Formula	Symmetry	System	Theory	Lowest optical phonon at the zone centre (negative if imaginary) [cm⁻¹]
InAlPAs	P3m1	-	GGA-PBE	66.03
ZrVN<sub>2</sub>	P-6m2, No. 187	-	GGA-PBE	166.3
BeNi	Pm-3m	-1.6% biaxial strain in the (001) plane	GGA-PBEsol	499.9
CaAgAs	P-62m, No. 189	-	PBE+D3(BJ)	80.48
Ba2HgZnO4	P2	-	MACE-MPA-0 (machine-learned potential)	17.34
TaNbFe4In2	R-3m	-	MACE-MPA-0 (machine-learned potential)	110.5
LuCuPF	R3m, No. 160	-	PET-MAD-S 1.6 (machine-learned potential)	115.6
KMgAs	P4/nmm, No. 129	-3% biaxial strain parallel to (100)	GGA-PBE	102.0
InBAsSb	R3m, No. 160	-	GGA-PBE	49.93
scandium orthoaluminate	C2/m, No. 12	-	rigid-ion Morse (force field)	137.5
Ge<sub>5</sub>Si	P-3m1, No. 164	-1% biaxial strain parallel to (0001)	GFN1-xTB (tight binding)	32.23
Sc<sub>3</sub>In<sub>2</sub>N<sub>5</sub>	C2/m, No. 12	-	PET-OMAD-S (machine-learned potential)	147.4